Calculated properties

Crystal	Case	Theory	Remark	Distance from Ti to its nearest atom [Å]
interstitial Ti atom in organosilicate glass (SiCOH) with a single methyl group per Si	charge +2, mean over cells' lowest sites	DFT (r2SCAN)	this method missed its lab check; the glass is a bond-switching model	2.18